Calculated properties

cubic Mn2AuS4 in Fd-3m, bismuth at the gold position, 1 in every 4 substituted
functional: GGA-PBEsol
a: 9.891 Å
mean dopant–neighbour distance over the 4 closest atoms: 2.584 Å
relative change in mean atomic volume: 3.031 %

In2Al8N8SbAs in P-4
functional: r²SCAN
remark: doubtful
harmonic average of the effective mass of holes over crystal directions: 2.179 m₀

InAl5As2Sb4 in P3m1, Si substituting for Sb (site 3 of 4), 1 in 12
functional: r²SCAN
remark: doubtful
substitution energy E_sub: 1.09 eV

rhombohedral Zr4NbCN4 in R-3m, neutral zirconium monovacancy (next to 6 N), 30 atoms per supercell
functional: r²SCAN+SOC
density of states within about 0.4 eV of the Fermi energy: 0.249 states/eV per atom

Sc2Rh6B in Fm-3m, (111) surface, 9.1 Å film
functional: r²SCAN
surface formation energy: 2.26 J/m²

orthorhombic Cs2PdBi2 in Cmcm, (010) surface, slab thickness = 7.6 Å
functional: PBEsol+DMFT
highest long-lived on-site d-electron moment in the paramagnetic (PM) phase: 0.011 Bohr magnetons
highest instantaneous on-site magnetic moment of the d electrons: 0.602 Bohr magnetons

monoclinic TiMo3S5Se3 in Cm, neutral sulfur monovacancy (site 4 of 5), 24 atoms per supercell
functional: r²SCAN+D3(BJ)-ATM
density of states within about 0.4 eV of the Fermi energy: 0.331 states/eV per atom

tetragonal MgAg12Sn3 in P4/mmm, neutral silver monovacancy (site 1 of 5), 32 atoms per supercell
functional: BLYP
density of states within about 0.4 eV of the Fermi energy: 0.327 states/eV per atom

tetragonal ZnAl2Se4 in I41/amd, titanium at the aluminum position, 1 in every 8 substituted
functional: GGA-PBEsol
remark: doubtful
calculated largest gap near EF: 0.635 eV
lab value: undoped ZnAl2Se4 (I-4): band gap = 3.68 eV (single crystal, 10 K, direct, from A exciton series limit, E||c, excitonic reflection spectra)

tetragonal Li2AcBS4 in I-42m, (100) surface, slab thickness = 9.5 Å
functional: r²SCAN+D3(BJ)-ATM
valence band maximum below the vacuum level: 6.21 eV

BaNb2O6 in Pbam, Ge substituting for O (site 3 of 3), 8.33% Ge
functional: LDA
total spin moment per cell: 0.000 Bohr magnetons
highest spin magnetic moment among all atomic sites: 0.000 Bohr magnetons

monoclinic CsClF2 in C2/m, neutral chlorine interstitial, 32 atoms per supercell
functional: HSE
calculated largest gap near EF: 2.836 eV
calculated HOMO-LUMO gap: 2.487 eV
total spin moment per cell: 1 Bohr magnetons
highest spin magnetic moment among all atomic sites: 0.578 Bohr magnetons

trigonal Mg3Ru3Ga2B in P31m, silicon at the gallium position, 1 in every 6 substituted
functional: r²SCAN
a: 6.764 Å
c-axis lattice parameter: 3.129 Å
mean dopant–neighbour distance over the 9 closest atoms: 2.596 Å
relative change in mean atomic volume: -0.610 %

monoclinic MgSbSe2Br in C2/m, (110) surface, slab thickness = 11.3 Å
functional: GGA-PBEsol
surface formation energy: 0.32 J/m²

tetragonal Sc3Ir2Ni in P4/mmm
functional: GGA-PBEsol
density of states within about 0.2 eV of the Fermi energy: 0.432 states/eV per atom
Voigt–Reuss–Hill shear modulus: 70.12 GPa
Young's modulus (Voigt–Reuss–Hill average): 183.2 GPa
C11: 250.9 GPa
C12: 103.3 GPa
C13: 118.1 GPa

Zr2Ge, (100)-oriented slab, thickness ≈ 8 Å
functional: HSE
calculated bandgap energy: 0.00 eV